Simulation summary

We ran r²SCAN+rVV10 on Ba4Fe2S4I5 in I4/m and found that its mean electron effective mass is 3.00 electron masses. When 6H-perovskite Ba3NiIr2O9 is calculated with HSE, the mean electron effective mass is 5.90 electron masses. We ran r²SCAN+rVV10 on Cs3BiO4 in Imm2 and found that its mean electron effective mass is 0.61 electron masses. When CoMn2O4 in P1 is calculated with r²SCAN+U, the mean electron effective mass is 11.00 electron masses.